1. Ti4CoNi3Si4 (space group Pm): optB88-vdW average DOS within approximately ±0.4 eV of the Fermi level 0.666 states/eV per atom
2. Hg2ZnSTe2 (space group I-4m2, No. 119): PBEsol a 4.364 angstrom, c-axis length 18.41 angstrom, density 7.137 g/cm^3, mean nearest-neighbor separation 2.609 angstrom
3. Hf3VFe4 (space group P4/mmm, No. 123): PBEsol magnetic moment 0.12 μ_B/atom
4. K3MgZn2P3O12 (space group C2, No. 5): PBEsol volume per atom 16.0 Å³/atom